Calculated properties

We ran PBEsol on Ba2TiSnO6 [Fm-3m] and found that its formation energy referenced to the Pm-3m phases of BaTiO3 and BaSnO3 is -9.563 meV atom⁻¹.